Simulation summary

Ti2AlC [P63/mmc], O migration by the interstitial mechanism; PBEsol on rescaled r2SCAN geometries (remark: not checked against measurements; reaching this path from the most stable site may cost more); E_m (3D diffusion, without ZPE) 4.43 eV; energy barrier to diffusion in 3D with zero-point vibrational energy from r2SCAN 4.44 eV
gas-phase ion-pair formation e⁻ + Ru(C6H6)(chd) → Ru(C6H6)⁻ + chd⁺ + e⁻, chd: 1,3-cyclohexadiene; r2SCAN-D4//ωB97X-D3(BJ) (remark: not checked against measurements); thermochemical threshold at 0 K 10.75 eV
tetragonal (P42/nmc) phase of HfO2 doped with Al on 18.8% of cation sites, with 4.69% of the O sites vacant for charge compensation, stress-free, one quasi-random Hf26Al6O61 cell; HSE06 on r2SCAN+rVV10 geometries (remark: not checked against measurements; the tetragonal cell is distorted, and is tetragonal only on average); calculated band gap (counting any defect levels) 5.67 eV
bare Mo(110), MoOCl4 adsorbed on a full inhibitor layer of butylphosphonic acid (bound by BuPO3H2 → PC4H10O3* + ½ H2; 5.9 per nm²), 1.54 nm² cell, gas at 10 Pa; transition-state theory on optB88-vdW//r2SCAN+rVV10 (remark: not checked against measurements; each molecule is taken to wait as the bound ion; the adsorbed precursor is ionized, so this holds only at about one per cell; with estimated vibrations); log10(θ) at adsorption-desorption equilibrium for the intact molecule, 400 °C, reactions ignored -0.2
TiN/o-Hf0.5Zr0.5O2/TiN stack in short circuit ((001)-oriented Pca2_1 film, Ti-terminated (111) electrodes), 8 cation planes thick, ordered alloy, rock-salt TiN strained to fit the film, abrupt single-domain model, polarization counted from cubic fluorite, with 1/2 F added for each outermost cation at its top interface, polarized away from the top interface; r2SCAN+rVV10 (remark: not checked against measurements; the reference film became distorted at an interface); ΔΦ_Bn (top interface, vs. stoichiometric interface) -0.30 eV
an isolated pair of neutral K and Y atoms, lowest electronic state found, relative to the separate atoms; scalar-relativistic CCSD(T) (remark: not checked against measurements); V(r = 2.6 Å) 0.897 eV; V(r = 2.8 Å) 0.495 eV; V(r = 3 Å) 0.263 eV
(100)-oriented Si0.5Ge0.5 with a 2×1 surface whose dimer atoms each carry one H, etch step (*Ge)2(*GeH)Si(OH) + H2O(g) + H2O(g) → (*Ge)(*GeH)Si(OH)2 + *GeH + H2O(g) (H2O breaking the Si-Ge back bond, with a second H2O as the proton's relay), at the Si that starts bonded to O at 1.66, Ge at 2.39, Ge at 2.39 and Ge at 2.46 Å, whose 2.39 Å bond breaks, 1.22 nm² cell; r2SCAN+rVV10 (remark: not checked against measurements; one random arrangement of the alloy); total binding energy of the two coadsorbed reactants relative to the free molecules and surface (negative if bound) -1.01 eV; E(separated products) − E(separated reactants) -0.38 eV; energy of reaction for the most favourable site examined, with reactants and products at infinite separation -0.44 eV; energy of the adsorbed products relative to the separated reactants -0.81 eV; desorption energy E_des of the volatile product 0.43 eV
saddle-point configuration for an inward F hop at the Ru(0001) surface, 1.7 F atoms/nm², between its most stable site on the surface and that 2.15 to 4.3 Å deep; rev-vdW-DF2; largest atomic displacement in the host lattice 0.32 angstrom; deformation energy E_def of the host lattice 3.00 eV
second intermediate in the aqueous cleavage of the Ge-O bond of GeCl2(OH)-OGeH3 (a cluster model of GeO2) by HF with H3O⁺, 3 further explicit waters, etchant at 1 mol/L, its parts already together, associative path; at this point: adduct; B3LYP-D4/C-PCM; internuclear distance of the scissile Ge–O bond to the leaving group 1.966 angstrom; Ge–F distance to the incoming group 1.844 angstrom; entering group–reaction centre–leaving group bond angle 177 deg
Fe + Sr system (two neutral atoms in free space), lowest electronic state found; scalar-relativistic r2SCAN; highest occupied molecular orbital energy at a separation of 0.25 Å -3.92 eV; highest occupied molecular orbital energy at a separation of 0.3 Å -3.99 eV; highest occupied molecular orbital energy at a separation of 0.35 Å -4.84 eV; highest occupied molecular orbital energy at a separation of 0.4 Å -4.91 eV; highest occupied molecular orbital energy at a separation of 0.45 Å -4.72 eV; highest occupied molecular orbital energy at a separation of 0.5 Å -3.08 eV
α-phase AlF3(11-20), reaction Al* + 3 F* + 2 SiCl4(g) → Al vacancy + AlFCl2(g) + 2 SiFCl3(g) at a top Al atom (originally bonded to 5 F), 1.39 nm² cell; ωB97M-V//r2SCAN+rVV10 (remark: r2SCAN+rVV10 missed its lab check on which materials etch); ΔE_rxn per atom removed (overall reaction) 3.44 eV
O₂Si≡Si• centre near the SiO2/Si(001) interface, model 2, 0.9 Å into the amorphous SiO2 from interface 1, total charge 0, reaction: Si-H → bare Si + H in a nearby bond; HISS (remark: one path at one site in one model; more than one step, with one saddle converged; the same calculation in HSE06 missed its lab check); forward barrier height 3.30 eV; reverse reaction barrier 0.46 eV
cyclo[CH2CHCHCHCHCHCHCH] adsorbed on the Al-terminated (001) surface of θ-CuAl2; rev-vdW-DF2 (remark: this method missed its lab check); formation energy with CH4(g) and H2(g) as reference states 8.03 eV
gas-phase dissociation Si(NMe2)2(NEtMe) → Si(NMe2)2 + NEtMe; r2SCAN-D4//ωB97X-D3(BJ) (remark: not checked against measurements); BDE at 0 K 2.00 eV
gas-phase dissociative electron attachment e⁻ + InCl(NMe2)2 → InCl(NMe2) + NMe2⁻; PBE0-D3(BJ)//ωB97X-D3(BJ) (remark: not checked against measurements); thermochemical threshold at 0 K 1.60 eV
dipolar dissociation (DD) channel e⁻ + AsH2(SH) → H⁻ + [AsH(SH)]⁺ + e⁻ (gas phase); B2GP-PLYP-D3(BJ)//ωB97X-D3(BJ) (remark: not checked against measurements); thermochemical threshold at 0 K 10.28 eV
Al2O3 [#167], corundum-type structure, in hydrostatic tension; r2SCAN meta-GGA; strain energy at 0.8% mean linear strain 3.8 meV atom⁻¹; strain energy at 2% mean linear strain 23.2 meV atom⁻¹; strain energy at 4% mean linear strain 87.5 meV atom⁻¹; strain energy at 6% mean linear strain 186.0 meV atom⁻¹; strain energy at 8% mean linear strain 312.5 meV atom⁻¹
the aqueous cleavage of the Si-O bond of SiF3-OB(OH)2 (a cluster model of borosilicate glass) by F⁻, 3 further explicit waters, etchant at 1 mol/L, associative path; PBE0-D3(BJ)/SMD//B3LYP-D4 (remark: this method missed its lab check; the change with temperature is unreliable); log10 of the reaction rate per bond in 1/s from the Eyring equation at 80 °C with 1 M etchant 7.2
h-BN-like Al0.83Sc0.17N with 4.17% Y substitution on the cation sublattice, layers constrained to be planar, stress-free, one quasi-random Al38Sc8Y2N48 cell; r2SCAN+rVV10 (remark: not checked against measurements); a 3.387 angstrom; c 4.274 angstrom
NH3 adsorbed on Rh(111) precovered with 1.3 (Cp) per nm², 1.57 nm² cell; rev-vdW-DF2; net QTAIM charge on the adsorbate 0.16 e; adsorption-induced work function shift Δφ -0.45 eV; highest unscaled harmonic adsorbate frequency ω_max 3436 cm-1
freestanding (111)-oriented HfO2 thin film 5 cation layers thick, cut from the ferroelectric orthorhombic Pca2_1 phase, polar axis c, with 4 × (O replaced by 2 F) on each face per 45 Å² cell; r2SCAN+rVV10 (remark: not checked against measurements); average bond length of 3-fold coordinated O at the negative polar surface 2.09 angstrom; mean Bader charge on O atoms coordinated to 3 cations on the negatively poled surface -1.30 e
amorphous ternary oxide containing indium and zinc in a mole ratio of 1 to 2, O atom (neighbours Zn at 1.94 Å (which has 4 O), Zn at 1.97 Å (4 O), Zn at 2.07 Å (4 O), In at 2.14 Å (6 O)), defect-free, quenched sample 2; r2SCAN ΔSCF (remark: not checked against measurements; a learned potential made the glass); ΔBE(O 1s) relative to the O mean in the defect-free film 0.46 eV
initially bare Pt(111), after adsorbing 22.5 O per nm², 0.80 nm² cell; r2SCAN+rVV10 (remark: a rebuilt layer, which a real surface needn't reach; from a provisional projection; r2SCAN+rVV10's magnetism here may be an artefact); mean ICOHP before the modification step for the back bonds to platinum that remain intact, at a lifted surface platinum atom bonded to 6 of the added oxygen atoms -1.17 eV; modified-surface mean ICOHP for the intact backbonds to Pt at a lifted surface Pt atom that binds 6 of the introduced O atoms -0.03 eV
baddeleyite (ZrO2), Rh-for-Zr substitution (Rh(Zr)), net spin 0 μB at charge -1 and 1 μB at charge -2; HSE06 hybrid DFT (remark: one charge is never the lowest (negative U); the host also self-traps holes; such values missed their lab check); luminescence band width at 0 K for capture of a hole by the defect with charge -2 0.57 eV
Ti-alloyed polar Pca2₁ Hf0.5Zr0.5O2 with Ti on 6.25% of cation sites, (111) film at -3% biaxial strain, one quasi-random Hf15Zr15Ti2O64 cell; r2SCAN+rVV10; effective CN of Ti 6.3; average bond length l_av of Ti 2.010 angstrom; effective CN of Hf 6.8; average bond length l_av of Hf 2.108 angstrom; effective CN of Zr 6.7; average bond length l_av of Zr 2.120 angstrom
polar orthorhombic (Pca21) ZrO2 with Ba on 3.12% of the cation sites and compensating vacancies on 1.56% of the O sites, (111) film at +3% biaxial strain, one quasi-random Zr31BaO63 cell, uniform polarization reversal with the polar and spacer layers swapping roles; r2SCAN+rVV10 (remark: not checked against measurements); E_reversed − E_initial (dopants fixed in place) 12.9 meV per formula unit; c-axis spontaneous polarization, half the polarization change on switching 39.6 μC/cm²; out-of-plane spontaneous polarization 22.2 μC/cm²
amorphous SiO2 with 4.1 OH per nm², reaction O-H* + MoO2Cl2 → O-MoO2Cl* + HCl at a full inhibitor layer of acetic acid (bound by AcOH + OH* → C2H3O2* + H2O; 3.4 per nm²), less one molecule per cell,, 1.45 nm² cell; r2SCAN+rVV10 (remark: not checked against measurements; an unconfirmed saddle; one patch of a glass that a learned potential made; the slab has a lower form); ΔE‡ relative to the separated reactants -0.10 eV; activation barrier from the adsorbed state 0.73 eV
amorphous ternary oxide containing indium and gallium in a mole ratio of 3 to 1, O atom (bonded to 2 In and 1 Ga at 1.82 to 2.10 Å), defect-free, quenched sample 2; LAK on r2SCAN geometries (remark: such values missed their lab check; a learned potential made the glass); C_Q(¹⁷O) 4.39 MHz
splitting of a C6 chain into 2 CCC units (all species adsorbed) on the silicon-terminated (10-12) face of TaSi2, chain-C6: a chain of bare carbon atoms; optB88-vdW//rev-vdW-DF2 (remark: not checked against measurements; the surface itself rearranges); reaction energy for separately adsorbed reactants and products -0.34 eV
the aqueous half-reaction [RuF2(OH)2(H2O)2] + e⁻ ⇌ [RuF2(OH)2(H2O)2]⁻; ωB97M-V/SMD//B3LYP-D4 with 12 explicit outer waters (remark: the method's mean absolute error on like measurements is 0.19 V); standard electrode potential vs SHE 0.69 V
non-crystalline In–Ga–Zn oxide with [In]:[Ga]:[Zn] = 5:1:3, O atom (bonded to 3 In and 1 Zn; 3.70 Å from the defect) at interstitial H (charge +1; as a hydroxyl; nearest metals In at 2.3 Å, In at 2.5 Å, In at 2.6 Å, Ga at 2.6 Å and In at 3.2 Å); HSE06 on r2SCAN geometries (remark: such values missed their lab check; a learned potential made the glass); C_Q(¹⁷O) 1.72 MHz
clean (001) surface of C54-TiSi2, reaction HfCp2Cl2 → Hf(C5H5)2Cl* + Cl* (HfCp2Cl2 = dichlorobis(cyclopentadienyl)hafnium), 1.57 nm² cell; r2SCAN+rVV10 (remark: this method missed its lab check on barriers; the adsorbed molecule has a nearly broken bond; the slab has a lower form); activation barrier from the adsorbed state 0.58 eV